Simulation summary

Ga3AlP2As2 (space group #156), +2.4% uniaxial deformation along [1-100]; PBEsol; volume 21.7 Å³ per atom
CsYCdI6 (cesium yttrium cadmium iodide) (space group #149); HSE06; volume 51.2 Å³ per atom
V-W compound VW (space group #67); PBEsol; volume 14.4 Å³ per atom
Ba-Cd-Pt-Ga compound BaCdPt2Ga (space group #119); r²SCAN+D3(BJ)-ATM; volume 22.3 Å³ per atom